First-principles data

We ran r2SCAN+rVV10+SOC on VW2 (I4/mmm) and found that its volume is 15 Å³ per atom.